Simulation summary

amorphous SiO2 with 4.1 OH per nm², reaction O-H* + Ta(NtBu)(NMe2)3 → O-Ta(NHtBu)(NMe2)3* (Ta(NtBu)(NMe2)3 = (tert-butylimido)tris(dimethylamido)tantalum) at a full inhibitor layer of (dimethylamino)trimethylsilane (bound by SiMe3(NMe2) + H* → SiC3H9* + C2H7N; 2.8 per nm²), less one molecule per cell,, 1.45 nm² cell by r2SCAN+rVV10 (remark: one patch of a glass that a learned potential made; the slab has a lower form) => interatomic distance between the reacting hydrogen and nitrogen atoms at the transition state 1.06 angstrom, interatomic distance between the reacting tantalum and oxygen atoms at the transition state 3.25 angstrom, interatomic distance between the reacting oxygen and hydrogen atoms at the transition state 1.66 angstrom
disordered RuO2 layer on Ru(0001), with 3.8 OH per nm² (a model of ruthenium's native oxide), reaction O-H* + Hf(NMe2)4 → O-Hf(NMe2)3* + HNMe2 (Hf(NMe2)4 = tetrakis(dimethylamido)hafnium) at a full inhibitor layer of 3-hexyne (bound by hexyne → C6H10*; 0.6 per nm²), 1.57 nm² cell by r2SCAN+rVV10 (remark: an unconfirmed saddle; one patch of a glass that a learned potential made) => interatomic distance between the reacting hydrogen and nitrogen atoms at the transition state 1.56 angstrom, interatomic distance between the reacting hafnium and oxygen atoms at the transition state 2.68 angstrom, interatomic distance between the reacting oxygen and hydrogen atoms at the transition state 1.07 angstrom, interatomic distance between the reacting hafnium and nitrogen atoms at the transition state 2.15 angstrom
amorphous Si₃N₄ with 4.3 NH₂ and 4.3 NH per 100 Å² of surface, reaction N-H* + Hf(NMe2)4 → N-Hf(NMe2)3* + HNMe2 (Hf(NMe2)4 = tetrakis(dimethylamido)hafnium) at a full inhibitor layer of pinacolborane (bound by HBpin + H* → BC6H12O2* + H2; 1.7 per nm²), 1.16 nm² cell by r2SCAN+rVV10 (remark: one patch of a glass that a learned potential made; the slab has a lower form) => shortest reacting H–N distance at the TS (of 4) 1.02 angstrom, TS H–N distance (reacting, longest of 4) 3.52 angstrom, reacting Hf-N distance at the transition state (shorter of two) 2.28 angstrom, d_long(Hf-N) of the reacting pairs at the TS 2.47 angstrom
hydroxyl-covered hexagonal La₂O₃(0001) (OH coverage 10.0 nm⁻²), reaction [C6H5N]H* + Hf(NMe2)4 → [C6H5N]Hf(NMe2)3* + HNMe2 (Hf(NMe2)4 = tetrakis(dimethylamido)hafnium) at a full inhibitor layer of aniline (bound by aniline + OH* → C6H6N* + H2O; 3.3 per nm²), less one molecule per cell,, 1.20 nm² cell by r2SCAN+rVV10 (remark: the slab has a lower form; the surface has many forms, and lower ones may exist) => reacting H-N distance at the transition state (shorter of two) 1.30 angstrom, d_long(H-N) of the reacting pairs at the TS 1.33 angstrom, reacting Hf-N distance at the transition state (shorter of two) 2.17 angstrom, d_long(Hf-N) of the reacting pairs at the TS 2.46 angstrom
clean Ru(0001) surface, reaction [C2H4S2]H* + Hf(NMe2)4 → [C2H4S2]Hf(NMe2)3* + HNMe2 (Hf(NMe2)4 = tetrakis(dimethylamido)hafnium) at a full inhibitor layer of 1,2-ethanedithiol (bound by ethanedithiol → C2H5S2* + ½ H2; 3.2 per nm²), less one molecule per cell,, 1.57 nm² cell by r2SCAN+rVV10 => interatomic distance between the reacting hydrogen and nitrogen atoms at the transition state 1.57 angstrom, interatomic distance between the reacting hafnium and sulfur atoms at the transition state 3.88 angstrom, interatomic distance between the reacting sulfur and hydrogen atoms at the transition state 1.50 angstrom, interatomic distance between the reacting hafnium and nitrogen atoms at the transition state 2.11 angstrom
amorphous HfO₂ surface bearing 6.7 OH groups per nm², reaction O-H* + Hf(NMe2)4 → O-Hf(NMe2)3* + HNMe2 (Hf(NMe2)4 = tetrakis(dimethylamido)hafnium) at a full inhibitor layer of benzoic acid (bound by PhCOOH + OH* → C7H5O2* + H2O; 5.0 per nm²), less one molecule per cell,, 1.19 nm² cell by r2SCAN+rVV10 (remark: a surface atom is drawn up, over an unknown barrier; an unconfirmed saddle; one patch of a glass that a learned potential made; the inhibitors move aside, over an unknown barrier) => interatomic distance between the reacting hydrogen and nitrogen atoms at the transition state 1.39 angstrom, interatomic distance between the reacting hafnium and oxygen atoms at the transition state 2.35 angstrom, interatomic distance between the reacting oxygen and hydrogen atoms at the transition state 1.13 angstrom, interatomic distance between the reacting hafnium and nitrogen atoms at the transition state 2.28 angstrom
clean W(110) surface, reaction [C6H5N]H* + Hf(NEtMe)4 → [C6H5N]Hf(NEtMe)3* + HNEtMe (Hf(NEtMe)4 = tetrakis(ethylmethylamido)hafnium) at a full inhibitor layer of aniline (bound by aniline → C6H6N* + ½ H2; 2.7 per nm²), 1.48 nm² cell by r2SCAN+rVV10 => reacting H-N distance at the transition state (shorter of two) 1.23 angstrom, d_long(H-N) of the reacting pairs at the TS 1.43 angstrom, reacting Hf-N distance at the transition state (shorter of two) 2.21 angstrom, d_long(Hf-N) of the reacting pairs at the TS 4.23 angstrom